Computed values

zinc-blende silicon carbide, scandium-for-silicon substitution, [defect] = 1×10²⁰ cm⁻³, q = -1, ignoring scattering from mobile carriers; HSE06 (partly with r2SCAN force constants) + T-matrix and Boltzmann transport (remark: the same calculation in r2SCAN missed its lab check on dopants that give free carriers; the defect's scattering is probably a little low; from a small supercell, whose images affect the defect strongly); avg. phonon-defect relaxation rate 1/τ$_{def}$ (f = 2 THz) 0.25 ns⁻¹; avg. phonon-defect relaxation rate 1/τ$_{def}$ (f = 3 THz) 1.6 ns⁻¹; avg. phonon-defect relaxation rate 1/τ$_{def}$ (f = 4 THz) 8.9 ns⁻¹; avg. phonon-defect relaxation rate 1/τ$_{def}$ (f = 6 THz) 290 ns⁻¹; avg. phonon-defect relaxation rate 1/τ$_{def}$ (f = 8 THz) 120 ns⁻¹; avg. phonon-defect relaxation rate 1/τ$_{def}$ (f = 12 THz) 53 ns⁻¹